- elementary step MoOCl<sub>4</sub>* → MoOCl<sub>3</sub>* + Cl* on the Si termination of Mo<sub>3</sub>Si(110) at 14.8 nm⁻² O precoverage, simulation cell of 1.35 nm² in the surface plane: harmonic transition-state theory on r²SCAN+rVV10//rev-vdW-DF2 (remark: the same calculation in rev-vdW-DF2 missed its lab check on clean surfaces' barriers; the layer has a lower arrangement that the search missed; the surface itself rearranges; the layer rearranges into a higher form than its reference, and a lower one may exist; any barrier to entering the layer is left out; may be too fast, as any rise to the separated fragments isn't counted) log10 of the reaction probability per collision from the gas (300 °C, if the layer doesn't block it) -0.1
- clean GaN(10-10) surface, S atom (in F3S; bonded to 3 F, and to N of the surface) of reacted SF6 (split into F3S (on N), F (on N) and 2 × F (on Ga)), coverage 1.01 × 10¹⁴ cm⁻²: HSE06 ΔSCF on r²SCAN+rVV10 geometries (remark: not checked against measurements; other products may be lower; less sure, as electrons probably drifted into a level that the hole pulls down) core-level S 2p3/2 binding-energy shift (relative to S bonded to 6 F in gaseous SF6) -6.75 eV
- amorphous In-Ga-O with In:Ga = 1:2, O atom (bonded to 3 Ga at 1.88 to 1.92 Å), pristine structure from quench run 5: LAK on r²SCAN geometries (remark: such values missed their lab check; a learned potential made the glass) quadrupole coupling C_Q of ¹⁷O 6.88 MHz
- reaction Al(EtCp)(CH3)2* → Al(CH3)2* + (EtCp)* on Al/Ru-terminated RuAl(110): optB88-vdW//rev-vdW-DF2 (remark: the same calculation in rev-vdW-DF2 missed its lab check; an adsorbate's ring lies on the surface, and has nearly left its metal; further bonds break past the saddle) activation barrier from the adsorbed reactant 0.11 eV
- the gas-phase dissociative electron attachment e⁻ + P(NH2)(NHtBu)2 → P(NH2)(NHtBu)⁻ + NHtBu: ωB97M-V//ωB97X-D3(BJ) (remark: not checked against measurements) thermochemical threshold energy at 0 K 2.79 eV
- protonolysis reaction Ta(CH<sub>3</sub>)<sub>2</sub>Cl<sub>3</sub>(g) + HCl(g) → Ta(CH<sub>3</sub>)Cl<sub>4</sub>(g) + CH<sub>4</sub>(g): transition-state theory with Eckart tunneling on PW6B95-D3(BJ)//ωB97X-D3(BJ) (remark: the same calculation in ωB97M-V missed its lab check on rates) log10 of the rate constant in cm³ molecule⁻¹ s⁻¹ (100 °C, high-pressure limit) -18.1, log10 of the rate constant in cm³ molecule⁻¹ s⁻¹ (200 °C, high-pressure limit) -17.1, log10 of the rate constant in cm³ molecule⁻¹ s⁻¹ (300 °C, high-pressure limit) -16.4, log10 of the rate constant in cm³ molecule⁻¹ s⁻¹ (400 °C, high-pressure limit) -15.9
- TeO<sub>2</sub> (amorphous), reaction Te-O + HF → Te-F + H-O of one molecule with one Te-O bond, one representative site, d(Te–O) = 2.13 Å, ∠Te–O–Te = 132°, attacked Te bound to 4 O, leaving O to 2 Te: r²SCAN+rVV10 (remark: this method missed its lab check on reaction energies; a learned potential made the glass; other bonds change too; the molecule splits at another bond first; the attacked bond doesn't fully break) free energy of reaction (each gas at 1 bar, 25 °C) 0.32 eV, free energy of reaction (each gas at 1 bar, 400 °C) 0.90 eV, free energy of reaction (each gas at 1 bar, 900 °C) 1.64 eV
- rutile-type TiO<sub>2</sub> with 1 Mg and 1 W substituted on the Ti sublattice per 16-formula-unit cell, lowest-energy configuration found, zero stress, Fmm2, ideal rutile axes a ≤ b: DFT (PBEsol) (remark: not checked against measurements; functionals disagree on how polar it is; the cell is polar, so this may be a frozen ferroelectric's response; undoped rutile TiO2 comes out much too soft; includes local shifts around the defects) ionic polarization from formal charges 3.1 μC/cm²
- extra Ti atom in organosilicate glass (SiCOH) with one methyl group to each Si, q = +1, midgap Fermi level, mean over the most stable site in each supercell: HSE06 on r²SCAN geometries (remark: not checked against measurements; the glass is a bond-switching model) solution energy (against a free Ti atom) -2.86 eV
- Σ9(221)[1-10] STGB in CsCl-type NiAl with Zn substituted for Ni, segregant areal density 1.35 nm^-2: LAK + Landauer transport (remark: the same calculation in r2SCAN missed its lab check on pure metals' clean boundaries; a lower structure may exist; may not be converged) specific resistance added to the clean boundary's -0.070 fΩ m², specific resistance 1.11 fΩ m², mean electron reflection probability 54.0 %, Landauer conductance per area 0.4872 ×10¹⁵ S/m²
- W2C (space group P-31m), Au migration by the vacancy mechanism, on W's site, paired with a vacancy of W: optB86b-vdW on r²SCAN geometries (remark: not checked against measurements; activation energies built on it missed their lab check) migration barrier (along [001]) 3.16 eV, upper bound on the migration barrier (in all three dimensions) 3.30 eV, top of the highest hop in which the guest moves (above the lowest guest-vacancy pair) 2.42 eV
- 2H-AlN, Na<sub>Al</sub>, total spin moment of 1 μB in the -1 charge state and 0 μB in the -2 charge state: r2SCAN meta-GGA (remark: from an extrapolated curve; such barriers missed their lab check, and real ones can be far lower) classical capture barrier from the configuration-coordinate curves (hole capture at charge -2) 0.92 eV
- fcc Cu Σ5(310)[001] STGB (Mg on a host site at the boundary), coverage of 1 Mg per 0.20 nm² of grain boundary, strained in tension perpendicular to the boundary at 0 K without Poisson contraction, 40-site bicrystal supercell with a smallest lateral dimension of 3.6 Å and boundaries separated by 12 Å: DFT (PBEsol) (remark: not checked against measurements; usually a few % past an instability) ideal tensile strength (the highest normal stress) 16.2 GPa
- an O vacancy with 2 N in place of 2 O beside it near the interface of amorphous SiO2 on amorphous InGaZnO4, 3.3 Å into the amorphous InGaZnO4 from interface 1: TASK (remark: one site in one model; a metastable level in HSE06; includes a wider rearrangement of the stack; an unsure charge correction; the same calculation in HSE06 missed its lab check) transition level above valence band of amorphous InGaZnO4 (+4/+3) 1.34 eV
- MoSe<sub>2</sub> (2H polytype, P63/mmc) containing 3.2×10²⁰ S atoms per cm³ on 1% of its Se lattice sites, bulk layered structure, periodically repeated neutral impurities, r2SCAN+rVV10 lattice of the pure host, spin-orbit coupling not included: TASK on r²SCAN+rVV10 geometries (remark: not checked against measurements) shift of the valence band edge on doping (aligned at the host's cores) 0.004 eV, spectral weight kept by the valence band edge 100 %, share of the valence band edge on S 0.3 %, shift of the conduction band edge on doping (aligned at the host's cores) 0.005 eV, spectral weight kept by the conduction band edge 100 %, share of the conduction band edge on S 0.2 %
- aqueous cleavage of the Si-Si bond of SiH(NH2)2-SiH3 (a cluster model of silicon-rich nitride) by F⁻, 3 extra explicit H2O, [etchant] = 1 M, associative pathway: ωB97M-V/SMD//B3LYP-D4 (remark: this method missed its lab check) electronic energy of the reactant complex relative to the separated reactants -34.8 kJ/mol, electronic energy of the first transition state relative to the separated reactants (Si-F forms) -29.8 kJ/mol, electronic energy of the first intermediate relative to the separated reactants (adduct) -46.9 kJ/mol, electronic energy of the second transition state relative to the separated reactants (Si-Si breaks) -18.8 kJ/mol, electronic energy of the second intermediate relative to the separated reactants (with the bond broken and a new group on the center) -27.0 kJ/mol, electronic energy of the third transition state relative to the separated reactants (H transfer) 8.5 kJ/mol
- bare amorphous HfO2, etch step NF3(g) → 2 F (each on 1 Hf) + NF (on 1 O), with the surface's Hf-O parted (NF3 breaking its N-F bond), 1.19 nm² cell: RPBE//r²SCAN+rVV10 (remark: not checked against measurements; one patch of a glass that a learned potential made) activation barrier (from the adsorbed state) 0.09 eV, transition-state energy (relative to the separated reactants) 0.24 eV, reverse barrier 4.23 eV, overall barrier (largest rise from any state to a later one) 0.24 eV
- a Si dangling bond (backed by three Si) near the interface of HfO2 on Si(001), 0.7 Å into the Si from interface 2, the lower (001) face of Si against HfO2, total charge 0, reaction: among the atoms of Si-H + HCl, a step that breaks Si-H, O-H and Hf-Cl and forms Si-Cl, Hf-Cl, Hf-H and H-H: r²SCAN+rVV10 + transition-state theory with a kT/h prefactor (remark: one path at one site in one model; a more direct path may be much lower; not checked against measurements) log10 of the zero-point-corrected forward rate per second (at 125 °C) -4.1, log10 of the zero-point-corrected forward rate per second (at 400 °C) 3.1, log10 of the zero-point-corrected reverse rate per second (at 125 °C) -6.4, log10 of the zero-point-corrected reverse rate per second (at 400 °C) 1.7
- NiSi (space group Pnma), randomly placed Sn atoms on Si sites, 3.1 per 100 lattice sites, or 6% of the Si sites: r²SCAN on PBEsol geometries rough share of the projected density of states at the Fermi level (on Ni) 80 %, rough share of the projected density of states at the Fermi level (on Si) 18 %, rough share of the projected density of states at the Fermi level (on Sn) 2 %
- aqueous cleavage of the Si-H bond of SiH(CH3)2-H (a cluster model of hydrogen-rich SiC or SiCO) by F⁻, 3 extra explicit H2O, [etchant] = 1 M, associative pathway: LC-ωPBE-D3(BJ)/SMD//B3LYP-D4 (remark: this method missed its lab check; in ωB97M-V/SMD it lies below a neighboring minimum, so is no barrier from that side) Gibbs energy of the second transition state relative to the separated reactants (Si-H breaks, 25 °C) 98.7 kJ/mol
- C (space group Fd-3m), B on C's site next to Mg on C's site, charge 0, spin 1/2, about Cs symmetry, nucleus: C with 3 C at 1.48 to 1.50 Å and 1 Mg at 1.92 Å, with the most spin: r²SCAN on HSE06 geometries net spin on the atom (in its Voronoi cell) 0.435 electrons
- (0001) face of beta-Si<sub>3</sub>N<sub>4</sub> carrying 6.0 OH and 6.0 NH groups per square nanometer, etch step (*N)SiF3 + HF(g) + H2O(g) → *NH + H2O(g) + SiF4(g) (HF breaking the last Si-N back bond, with H2O as the proton's relay; once the site has reacted with 2 HF), periodic slab with a lateral area of 1.50 nm²: rev-vdW-DF2//r²SCAN+rVV10 (remark: r2SCAN+rVV10 missed its lab check on barriers; the adsorbed state has already changed a bond; the reference surface relaxed to a lower form; the surface is metastable, as it has a lower form) activation barrier (from the adsorbed state) 1.26 eV
- beta-Ga2O3 (space group C2/m), Ca on Ga's site next to interstitial Ga, charge +2, on the Ga site with 4 O at 1.84 to 1.87 Å and the Ga site with 6 O at 1.94 to 2.07 Å, atom: Ga with 4 O at 1.77 to 1.89 Å, part of the defect: PBEsol ΔSCF on r²SCAN geometries (remark: such values missed their lab check, which had only other elements) core-level Ga 2p binding-energy shift (relative to the mean over Ga's sites in the perfect crystal) 1.20 eV
- amorphous Ga-Zn oxide (Ga:Zn = 5:1), Ga atom (bonded to 5 O at 1.87 to 2.07 Å), defect-free, quenched sample 4: r²SCAN with semicore states (remark: such values missed their lab check; a learned potential made the glass) quadrupole coupling C_Q of ⁷¹Ga -22.3 MHz
- elementary step CHCCHCC* + * → CHCCHC* + C* on Ir(100): rev-vdW-DF2 C-C distance in the transition state (breaking bond) 1.80 Å, magnitude of the transition state's imaginary frequency (rigid slab) 459 cm-1, net Bader charge on the adsorbate in the transition state -1.01 e, zero-point correction to the forward barrier -0.09 eV
- TiAl3 (space group I4/mmm), dissolved Y, rich limits set by the pure elements or spontaneous vacancies, ignoring other compounds: RPBE on r²SCAN geometries (remark: the same calculation in r2SCAN missed its lab check) equilibrium activation energy of diffusion by Al vacancies, from its most stable site (Ti-rich) 2.76 eV, equilibrium activation energy of diffusion by Al vacancies, from its most stable site (Al-rich) 5.17 eV
- heavily Si-doped GaAlAs<sub>2</sub> (P-4m2) with 3.12% substitution on the Ga sublattice (3.4×10²⁰ cm⁻³), ordered alloy, periodic dopants in charge state q = 0, undoped lattice parameters from r2SCAN, w/o SOC: LAK on r²SCAN geometries (remark: not checked against measurements) shift of the valence band edge on doping (aligned at the host's cores) -0.023 eV, spectral weight kept by the valence band edge 99 %, share of the valence band edge on Si 0.1 %, shift of the conduction band edge on doping (aligned at the host's cores) -0.075 eV, spectral weight kept by the conduction band edge 94 %, share of the conduction band edge on Si 4.5 %
- adsorbate-free Mo(110), band of the umbrella of CH3 bonded to three Mo (mixed with the antisymmetric deformation of CH3 bonded to three Mo; one mode per cell) at the reacting site after the step GaMe3 → GaMe2* + Me*, lateral cell size 1.1 nm²: r²SCAN+rVV10 (remark: the product may have lower forms) share of the named motion in the band 70 %
- initially bare InP(110), after adsorbing 1.4 Br per nm², 1.47 nm² cell: r²SCAN+rVV10 (remark: from a provisional projection) mean ICOHP of the intact back bonds to In before the modification (surface P bonded to 1 Br of the added atoms) -4.80 eV, mean ICOHP of the intact back bonds to In after the modification (surface P bonded to 1 Br of the added atoms) -4.11 eV
- α-quartz SiO<sub>2</sub>, K<sub>i</sub>-C<sub>O</sub> complex, charge +1, spin 1, about C1 symmetry, nucleus: K with 6 O at 2.43 to 2.85 Å and 1 C at 2.75 Å, part of the defect, 2.75 Å from the atom with the most spin: DD-PBE0 on HSE06 geometries (remark: the isotropic part lacks core polarization) isotropic ³⁹K hyperfine coupling a 6.43 MHz, axial ³⁹K hyperfine coupling b (A∥ = a + 2b) 1.09 MHz
- MoSi<sub>2</sub> (space group I4/mmm), Be<sub>Si</sub>, chemical-potential range limited by precipitation of the pure elements or by vacancies forming spontaneously, without other compounds as competing phases: optB86b-vdW on r²SCAN geometries (remark: not checked against measurements; may not be converged with the cell's size) solution energy (Mo-rich, Be from bulk Be) -0.23 eV, solution energy (Si-rich, Be from bulk Be) 0.46 eV
- rutile SnO<sub>2</sub>, C<sub>O</sub>, charge state -1, C_2v symmetry: r2SCAN meta-GGA mean distance from C to 3 Sn neighbours (for the defect's C) 2.072 Å, net spin moment 1 μB